{"formula": "Hf3 S8 Ti1", "sg": "P-4m2", "xc": "WC", "remark": "doubtful: it includes the strain energy of another functional's geometry", "formation energy from the elements [eV/atom]": -1.3}
{"formula": "Pb2ZrSnO6", "sg": "R3m", "case": "+0.8% biaxial strain in the (0001) plane", "xc": "MACE-MPA-0 (machine-learned potential)", "strain energy Es [meV/atom]": 1.468, "direction-averaged in-plane stress σip (positive for tension) [GPa]": 1.963}
{"formula": "Co1 Fe7 Ni5 Pd1", "sg": "P4mm", "case": "biaxial ε∥ = -1.5%, (001) plane", "xc": "MACE-MPA-0 (machine-learned potential)", "strain energy Es [meV/atom]": 3.750, "direction-averaged in-plane stress σip (positive for tension) [GPa]": -3.584}
{"formula": "O1 Ta1", "sg": "Pm-3m", "xc": "r2SCAN+rVV10", "near-Fermi-level density of states (DOS, window half-width ≈ 0.2 eV) [states/eV per atom]": 0.261}
{"formula": "O6 Pb3 Ti1", "sg": "P4/mmm", "xc": "PBEsol", "a-axis length [angstrom]": 4.095, "lattice parameter c [angstrom]": 8.122, "calculated density [g/cm^3]": 9.335, "average nearest-neighbor distance [angstrom]": 2.144}
{"formula": "Ag2 Cu1 Sn1", "sg": "Pm", "xc": "MACE-MPA-0 (machine-learned potential)", "lowest optical-branch frequency at the BZ center (negative for an imaginary mode) [cm-1]": 42.16}
{"formula": "Bi2 S3 Sb2 Se3", "sg": "R3m", "xc": "PBE+D3(BJ)", "formation energy from the elements [eV/atom]": -0.3}
{"formula": "Cr1 N1", "sg": "I4/mmm", "case": "[110] axis strained uniaxially by -0.8%", "xc": "revPBE", "remark": "doubtful: it includes the strain energy of another functional's geometry", "strain energy Es [meV/atom]": 2.744}
{"formula": "Hf5 N1 Si4", "sg": "R-3m", "xc": "MACE-MPA-0 (machine-learned potential)", "atomic volume [Å^3/atom]": 17}
{"formula": "hausmannite (Mn3O4)", "xc": "HSEsol", "remark": "not the ground state", "magnetic moment [Bohr magnetons per atom]": 1.9, "measured": "saturation moment per atom = 0.267 μB (in a field of 10 kOe)"}
{"formula": "Cr1 I1 P1", "sg": "P-6m2", "xc": "optB88-vdW", "formation energy from the elements [eV/atom]": -0.2}
{"formula": "Re1 Te4 Ti1", "sg": "P-6m2", "xc": "r2SCAN", "remark": "doubtful", "largest local spin magnetic moment μ_spin [μ_B]": 0.802}
{"formula": "Bi4 Ge1 Se8 Sn1", "case": "2D sheet, in-plane εxx = εyy = -1.2%", "xc": "r2SCAN", "remark": "doubtful", "ionisation energy [eV]": 5.8}
{"formula": "Pt2SSe3", "sg": "Cm", "xc": "optB88-vdW", "near-Fermi-level density of states (DOS, window half-width ≈ 0.2 eV) [states/eV per atom]": 0.195}
{"formula": "Mg3 O5 Zn2", "sg": "R-3m", "xc": "SevenNet-l3i5 (machine-learned potential)", "remark": "without LO-TO splitting", "highest phonon wavenumber at q = 0 (without LO–TO splitting) [cm-1]": 583}
{"formula": "Hf1 S4 Ti1", "sg": "Cmmm", "case": "(001) in-plane biaxial strain of +4.5%, no out-of-plane cell relaxation", "xc": "PBE", "strain energy Es [meV/atom]": 41.01, "direction-averaged in-plane stress σip (positive for tension) [GPa]": 6.168}